Simulation summary

| Formula | Symmetry | Case | Theory | Remark | Result |
|---|---|---|---|---|---|
| GaN(0001) with 75% of the surface Ga atoms terminated by NH₂ and 25% by NH₃, after adsorption of 7.6 HF/nm² | - | removal of one surface atom as GaF3(g), 1.05 nm² surface cell | rev-vdW-DF2//r²SCAN+rVV10 | not checked against measurements; an upper bound; the polar slab has an unscreened field | minimum removal energy over the sites sampled, any ligands coming from the surface 7.12 eV |
| the gas-phase protolysis AlF3 + HBr → AlBrF2 + HF | - | - | r²SCAN-D4//ωB97X-D3(BJ) | the same calculation in ωB97M-V missed its lab check on activation energies; the saddle lies below the separated products | singlet TS enthalpy relative to isolated reactants (T = 298 K) -37.0 kJ mol⁻¹ |
| wurtzite AlN | P63mc | Co on Al's site, charge -2, spin 1, about C1 symmetry, nucleus: N with 3 Al at 1.81 to 1.82 Å and 1 Co at 2.11 Å, 2.11 Å from the atom with the most spin | r²SCAN on HSE06 geometries | in a test radical the isotropic part was over 25% off the all-electron value | ¹⁴N isotropic hyperfine coupling constant 2.15 MHz; dipolar hyperfine coupling T of ¹⁴N (A∥ = A_iso + 2T) 0.76 MHz |
| m-zirconium dioxide | - | silver atom occupying a zirconium lattice site (Ag_Zr), charge -2, spin 1/2, about C1 symmetry, nucleus: Ag with 4 O at 2.07 to 2.21 Å, part of the defect and with the most spin | r²SCAN on HSE06 geometries | transition-metal guests' couplings missed their lab check; the orbital term is left out, and may be large | a_iso(¹⁰⁷Ag) 114 MHz; axial component b of the ¹⁰⁷Ag hyperfine tensor (A_∥ = A_iso + 2b) 31.4 MHz |
| vanadium nitride (VN) | P6̄m2, No. 187 | interstitial chromium atom (Crᵢ) | r2SCAN | - | Cr Bader charge 0.41 e; local magnetic moment on Cr 0 μB; V_rel 17.3 Å^3; shortest chromium-nitrogen distance 1.65 Å; shortest chromium-vanadium distance 2.12 Å |
| gas-phase ligand exchange Ti(N(CH3)2)2Cl2 + Si2H6 → TiH(N(CH3)2)2Cl + SiH3SiH2Cl | - | - | r²SCAN-D4//ωB97X-D3(BJ) | not checked against measurements; the saddle lies below the separated products | singlet TS enthalpy relative to isolated reactants (T = 298 K) 113.2 kJ mol⁻¹ |
| interstitial O in amorphous Ga-Zn oxide (Ga:Zn = 1:2) | - | mean over sites | r2SCAN | a learned potential made the glass; not checked against measurements; it may sooner change its charge at most sites; a lower hop is often missed | lowest single-hop barrier (charge 0, the O-O bond passes to another pair of O) 1.08 eV |
| hexagonal lanthana | - | fluorine–silicon defect pair (F_O–Si_La), charge +1, spin 1/2, on the O site with 6 La at a mean 2.73 Å, about C1 symmetry, nucleus: F with 5 La at 2.55 to 2.89 Å, part of the defect, 2.73 Å from the atom with the most spin | DD-PBE0 on HSE06 geometries | this charge is never the stable one; the cell is far too small for this state | isotropic part of the fluorine-19 hyperfine coupling 2.40 MHz; axial component b of the fluorine-19 hyperfine interaction (A∥ = a_iso + 2b) -0.43 MHz; atomic spin population (Voronoi partitioning) 0.002 electrons |
| reactant complex for gas-phase oxidative addition of H₂O to RuCl₂(CO)₂ to give RuH(OH)Cl₂(CO)₂ | - | total electron spin 0 | ωB97M-V//ωB97X-D3(BJ) | not checked against measurements | ΔH(298 K) relative to separated reactants -114.4 kJ mol⁻¹ |
| Si–Br bond-breaking reaction in water between HF and the Si(SiH₃)₃–Br cluster model of halogen-etched Si | - | 6 additional explicit water molecules, 1 M etchant, associative mechanism | PBE0-D3(BJ)/SMD//B3LYP-D4 | this method missed its lab check | ΔG of the adduct intermediate with respect to the separate reactants at 25 °C 3.2 kJ mol⁻¹; Gibbs free energy change from the separated reactants to the product complex at 25 °C -15.1 kJ mol⁻¹ |
| amorphous In-Ga-Zn oxide (In:Ga:Zn = 1:4:1) | - | O atom (bonded to 3 Ga; 2.95 Å from the defect) at an O vacancy with one H 2.6 Å away (charge -1; as H on metal; the missing O was bonded to 1 In and 2 Ga; the metals nearest to the vacant site are Ga at 1.4 Å, In at 1.9 Å, Ga at 2.1 Å, Zn at 3.1 Å and Ga at 3.4 Å) | HSE06 on r²SCAN geometries | such values missed their lab check; a learned potential made the glass; metals trap two of the electrons, and in HSE06 such forms are almost never as stable as charge +1 | electric quadrupole coupling constant C_Q of the O-17 nucleus 6.31 MHz |
| reaction Ta((CH3)3CN)(N(CH3)2)2(NH2)* → Ta((CH3)3CN)(HN(CH3)2)(N(CH3)2)(NH)* on N-terminated ε-TaN(10-11) | - | - | harmonic transition-state theory on optB88-vdW//rev-vdW-DF2 | the same calculation in rev-vdW-DF2 missed its lab check on barriers; the barrier may be far too high, as the path may not begin at the reactant's lowest pose | log10 k_f(200 °C) in s⁻¹ 0.4; log10 k_f(300 °C) in s⁻¹ 2.6; log10 k_f(400 °C) in s⁻¹ 4.2 |